Formula  Symmetry  System  Method  Remark  Result
Au adatom on freestanding monolayer 2H-WS2 under 2% biaxial tensile strain  -  -  r2SCAN+rVV10  not checked against measurements  E^f[D^0] with fcc Au as the Au reservoir 2.85 eV
Ti vacancy in a stack of amorphous HfO2 between TiN(001) electrodes  -  4.2 Å inside the electrode from interface 1, at a site bonded to 6 N, 8.6×10¹³ per cm²  LAK  one site in one model; not checked against measurements  defect formation energy with E_F at the electrode Fermi level, relative to bulk hcp Ti 2.69 eV
bare Ta(110)  -  ordered monolayer of the thiol C7H8S (R-SH → RS* + ½ H2, R = benzyl), 5.21 molecules per nm², 2 per cell  rev-vdW-DF2  -  avg. no. of bonds to substrate 3.5 per molecule; mean molecule–substrate sulfur–tantalum bond distance 2.58 Å
individual Ni adatom on Ir(111) at +3% (tensile) in-plane biaxial strain  -  -  RPBE  the same calculation in r2SCAN+rVV10 missed its lab check on metal adatoms  E_ads (vs. isolated atom, negative = bound) -3.746 eV
WO3(001) (monoclinic, clean surface)  -  band of the W-O stretch of O bonded to Mo and W (mixed with the Mo-O stretch of O bonded to Mo and W; Mo-Cl stretch of Cl bonded to Mo; one mode per cell) at the reacting site after the step MoO2Cl2 → MoO2Cl* + Cl*, 1.1 nm² cell  rev-vdW-DF2  not checked against measurements; the product may have lower forms; less sure, as it couples to atoms that were held  IR intensity per cell with the field normal to the surface 28 km/mol
gas-phase protolysis Rh(EtCp)(chd) + HI → Rh(chd)I + EtCpH  -  EtCpH: 1-ethylcyclopentadiene, chd: 1,3-cyclohexadiene  r2SCAN-D4//ωB97X-D3(BJ)  the same calculation in ωB97M-V missed its lab check on transition metals' reaction enthalpies  enthalpy of reaction at 298 K 54.8 kJ mol⁻¹
indium zinc oxide (amorphous, 1 In per 3 Zn)  -  Zn atom (bonded to 4 O and 1 H; to 4 O without the defect; 2.24 Å from the defect) at interstitial H (charge -1; as H on metal; nearest metals Zn at 1.7 Å, In at 1.9 Å, Zn at 2.2 Å, In at 2.5 Å and Zn at 2.9 Å)  LAK on r2SCAN geometries  such values missed their lab check; a learned potential made the glass; usually not the lowest form at this charge  ⁶⁷Zn quadrupolar coupling constant C_Q -13.5 MHz
gallium zinc oxide (amorphous, 2 Ga per 1 Zn)  -  Ga atom (neighbours O at 1.92, 1.92, 1.94 and 2.04 Å; H at 1.67 Å; nearest metal Ga at 2.72 Å; 1.67 Å from the defect) at an O vacancy holding one H (charge 0; as H on metal; the missing O was bonded to 2 Ga and 2 Zn; nearest metals Ga at 1.8 Å, Ga at 2.0 Å, Zn at 2.1 Å, Zn at 2.7 Å and Zn at 2.8 Å)  HSE06 on r2SCAN geometries  not checked against measurements; a learned potential made the glass; this method's Ga and In couplings were 30 to 70% too small in two measured radicals; the isotropic part lacks core polarization; this form is never the stable one in HSE06  isotropic ⁶⁹Ga hyperfine interaction A_iso -86.0 MHz; ⁶⁹Ga hyperfine tensor eigenvalue closest to zero -67.0 MHz; ⁶⁹Ga HFC tensor principal value of intermediate magnitude -93.0 MHz; largest-magnitude principal value of the ⁶⁹Ga hyperfine tensor -98.0 MHz
C-type O3Y2  -  Zr dopant on an Y site neighboring an O-site vacancy, in its lowest form at each charge  r2SCAN  the supercell may bias an open shell's anisotropy; not checked against measurements  minimum principal component of the elastic dipole tensor for q = 0 (positive = expansive) -4.7 eV; P_2 (q = 0), elastic dipole tensor eigenvalue with P_1 ≤ P_2 ≤ P_3 (positive for expansion) -2.5 eV; maximum eigenvalue of the elastic dipole tensor P_ij for q = 0 (positive = expansive) -1.1 eV
α-quartz SiO2  P3221  F on O's site next to Sn on Si's site, charge 0, C1 symmetry, local vibrational mode: the only one, mainly a stretch of Si-F, in a phonon gap  RPBE at r2SCAN's lattice  its lab check passed, but had no case like this  mode frequency (harmonic) 904 1/cm
nitrogen on the oxygen site near the interface of a-Al2O3 on a-InGaZnO4  -  0.4 Å into the amorphous Al2O3 from interface 2, at a site bonded to 2 Al + 2 In  TASK  one site in one model; the glass itself may hold the carrier; includes a wider rearrangement of the stack; an unsure charge correction; the same calculation in HSE06 missed its lab check  (+5/+4) charge transition level above the VBM of amorphous InGaZnO4 0.38 eV; (+4/+2) charge transition level above the VBM of amorphous InGaZnO4 0.82 eV
fluorinated m-HfO2(-111) slab with F coverage of 18.3 nm⁻²  -  one impact of a neutral 5 eV Cl atom, incident along the normal, aimed at a point 0.1 Å from the highest Hf atom, on a line that passes 0.54 Å from F 1.8 Å above the top and 0.10 Å from Hf at the top, slab at 0 K, depths below the host's highest atom, negative above it  r2SCAN molecular dynamics  the total energy wasn't well conserved; one trajectory, not a mean  projectile kinetic energy E_k at time 104.8 fs 0.53 eV; projectile kinetic energy E_k at time 140.8 fs 0.50 eV; projectile kinetic energy E_k at time 249.6 fs 0.63 eV; projectile kinetic energy E_k at time 363.6 fs 0.47 eV; projectile kinetic energy E_k at time 441.6 fs 0.44 eV; projectile kinetic energy E_k at time 567.6 fs 0.39 eV
bare Rh(111)  -  band of the antisymmetric Ti-Cl stretch of Cl bonded to Rh and Ti (one mode per cell) at the reacting site after the step TiCl4 → TiCl3* + Cl*, 1.0 nm² cell  r2SCAN+rVV10  not checked against measurements; the product may have lower forms  IR intensity per cell with the field normal to the surface 0.6 km/mol
initially bare Mo(110), then modified (added F: 4.8 per nm²)  -  recoil ejection of F from the surface, kick along the outward normal to the F atom, which has 3 F-Mo bonds to the surface and is outermost, 0.84 nm² cell at 0 K  r2SCAN  -  mean F–Mo anchoring bond length, pre-kick 2.26 Å; Bader partial charge on the recoil fluorine atom before it is kicked -0.72 e; average Bader charge on the bonded Mo neighbours prior to recoil 0.22 e
NbSi2  P6222  Ca on Nb's site, rich limits set by the pure elements or spontaneous vacancies, ignoring other compounds  r2SCAN  not checked against measurements  Ca impurity formation energy in the Nb-rich limit, referenced to bulk Ca 3.31 eV; Ca impurity formation energy in the Si-rich limit, referenced to bulk Ca 1.70 eV
amorphous phase of GeS2  -  reaction S-S + HBr → S-Br + H-S of one molecule with one S-S bond, at one 2.05 Å bond picked for a low transition state, with the attacked S bonded to 1 S and 1 Ge, and the leaving S to 1 S and 1 Ge at an angle of 101° to the bond  r2SCAN+rVV10  a learned potential made the glass  ΔZPE of the pre-reaction complex (vs. free molecule + bare glass) 0.04 eV; zero-point vibrational energy correction to the reaction energy (isolated molecule and bare glass as reactants) 0.06 eV
clean α-Al2O3(0001)  -  O atom (bonded to C, and to Al of the surface) of intact adsorbed COS, coverage 0.73 per nm²  PBEsol ΔSCF on r2SCAN+rVV10 geometries  not checked against measurements  chemical shift ΔE_b of the oxygen 1s binding energy relative to oxygen bonded to carbon in COS vapour -2.46 eV
zinc-blende GaSb  F-43m  F interstitial, in the lowest form on its migration path  r2SCAN  not checked against measurements  min eig(P_ij), elastic dipole tensor, q = -1, E_F − E_VBM = 0 (positive for expansion) 0.5 eV; intermediate principal double-force moment of the defect (elastic dipole, positive = expansive), charge -1, Fermi level at the top of the valence band 1.7 eV; largest eigenvalue of the defect force-dipole tensor at charge -1, with the Fermi level at the valence band edge (positive when the defect expands the lattice) 1.7 eV
Si3N4(0001) (beta phase) with surface concentrations of 6.0 × 10¹⁴ Cl/cm² and 6.0 × 10¹⁴ NH/cm²  -  etch step Cl2(g) → Cl (near the surface, with no covalent bond to it) + Cl (on the site's own Si), with the surface's Si-Cl parted, which frees Cl, where Cl isn't free, but shares its unpaired electron with Cl, 2.6 Å away (the first reaction of Cl2 near the Si-N back bond (to *N) of (*N)2(*NH)SiCl), 1.50 nm² cell  r2SCAN+rVV10  this method missed its lab check on barriers; a spin crossing wasn't calculated; another bond may react more easily; its electronic state is in doubt  activation energy from the adsorbed state 3.13 eV; transition-state energy relative to the separated reactants 2.92 eV; activation barrier in the reverse direction 1.05 eV; largest cumulative energy rise between any state and a later one on the reaction pathway 3.13 eV
Al-La compound Al2La  Fd-3m  randomly placed La vacancies, 5.9 per 100 lattice sites, or 18% of the La sites  PBEsol  -  typical La–La nearest-neighbor distance 3.50 Å; typical shortest La–Al distance for each La atom 3.23 Å; typical Al–Al nearest-neighbor distance 2.79 Å
W  Im-3m  randomly placed Mo atoms on W sites, 25.0 per 100 lattice sites  PBEsol  -  typical Mo–Mo nearest-neighbor distance 2.72 Å; typical shortest Mo–W distance for each Mo atom 2.71 Å; typical W–W nearest-neighbor distance 2.71 Å
wurtzite OZn  -  Ga dopant on a Zn site neighboring a N dopant on an O site, charge +1, spin 1/2, about Cs symmetry, nucleus: Ga with 3 O at 1.87 to 1.88 Å and 1 N at 1.89 Å, part of the defect, 1.89 Å from the atom with the most spin  HSE06  -  ⁶⁹Ga quadrupole coupling constant -17.2 MHz; asymmetry parameter η 0.42; local spin population from Voronoi analysis -0.002 electrons; integrated s spin density inside the atomic PAW sphere -0.006 electrons; p contribution to the site's PAW-sphere spin magnetisation -0.008 electrons; integrated d spin density inside the atomic PAW sphere 0.008 electrons
the aqueous cleavage of the Al-O bond of Al(OH)F(H2O)-OAl(OH)2(H2O) (a cluster model of Al2O3) by H2O2 (keeping its O-O bond)  -  3 further explicit waters, etchant at 1 mol/L, a path on which the metal first binds the new group  B3LYP-D4/C-PCM  this method missed its lab check; the metal has fewer neighbors than in many solids, so may react far more easily than its film; the metal may hold too few waters; ωB97M-V's barriers on metals are below measured ones; forms with a further bridge, which can be much lower, were left out  increase in Gibbs energy at 25 °C across the pair of points setting the barrier in ωB97M-V 43.3 kJ mol⁻¹
lone zinc adatom on suspended monolayer 1H-WSe2 with one W vacancy and its entire first Se coordination shell of six atoms also vacant  -  where it lands, in a periodic sheet of 74 atoms  r2SCAN+rVV10  -  HOMO energy referenced to vacuum at the atom-bearing face -5.28 eV; energy of the lowest unoccupied state referenced to the atom-side vacuum level -5.11 eV
clean In0.5Ga0.5As(110) surface  -  recoil ejection of As from the surface, kick 25° from the outward normal at a random open azimuth to the As atom, which has 2 As-In and 1 As-Ga bonds to the surface and is outermost, 1.46 nm² cell at 0 K  r2SCAN  -  mean As–In anchoring bond length, pre-kick 2.63 Å; As–Ga distance (bond to the surface, before recoil) 2.43 Å; Bader partial charge on the recoil arsenic atom before it is kicked -0.64 e; average Bader charge on the bonded Ga neighbours prior to recoil 0.64 e; average Bader charge on the bonded In neighbours prior to recoil 0.74 e
(110)-oriented silicon in which every top surface atom carries one H atom  -  etch step (*Si)(*SiH)2SiBr + H2O(g) → (*Si)(*SiH)SiBr(OH) + *SiH2 (H2O breaking the Si-Si chain bond), 1.25 nm² cell  RPBE//r2SCAN+rVV10  not checked against measurements  reactant adsorption energy (negative if bound) 0.00 eV; reaction energy from separated reactants to product 1.27 eV
corundum-type Ga2O3  -  Sc dopant on a Ga site  DD-RSH-CAM  -  nearest-neighbor Sc-O distance (charge state 0) 2.01 Å; distance of the Sc atom from the lattice site, charge 0 0.03 Å
a shorted capacitor of wurtzite Al0.67Sc0.33N (0001) between Mo(110) electrodes  -  8 cation planes thick, ordered alloy with zigzag chains of the rarer cation, bcc Mo strained to fit the film, single domain, with Si in place of all the outermost cations at its top interface  r2SCAN+rVV10  not checked against measurements; an interface reacted; such voltages were far off in lab checks, mostly with the wrong sign  built-in voltage (Φ_Bn,top − Φ_Bn,bottom)/q at D = 0 0.23 V
clean Au(111)  -  ordered monolayer of the amine C8H19N (R-NH2 → RNH2*, R = octyl), 3.92 molecules per nm², 2 per cell  rev-vdW-DF2  this kind of calculation missed its lab check; without the herringbone reconstruction; not every molecule is bonded to the surface  monolayer height, measured from the uncoated surface's highest atom to the molecules' highest atom with H omitted 9.0 Å
Nb-Al compound NbAl3  I4/mmm  D022 structure, in tension along [100], other stresses relaxed  r2SCAN  -  small-strain Young's modulus 225 GPa
YAG (Al5O12Y3)  Ia-3d  Cr dopant on an Al site, on the 16a site with 6 O neighbours at a mean 1.92 Å  HSE06  less sure for a partly filled d or f shell; the carriers may be the host's own; a charge may not be stable; the host's gap may be too narrow; this method missed its lab check  charge-state transition level (0/−) referenced to the VBM 5.75 eV; charge-state transition level (0/−) under the CBM 0.53 eV
hafnium zirconium oxide HfZrO4  Pc  Sc dopant on a Hf site, polar orthorhombic phase, Hf and Zr in alternate (001) planes, charge 0, spin 1/2, about C1 symmetry, nucleus: Zr with 7 O at 2.02 to 2.27 Å, 2.27 Å from the atom with the most spin  DD-PBE0 on HSE06 geometries  a lower, rearranged state exists; the isotropic part lacks core polarization  anisotropic component (A∥ − A_iso)/2 of the ⁹¹Zr hyperfine tensor 0.29 MHz